formula	space group	method	enthalpy of mixing ΔH_mix from the I-42m end members BeMg3S4 and ZnMg3S4 [meV atom⁻¹]
BeMg6S8Zn	Amm2	HSE	5.911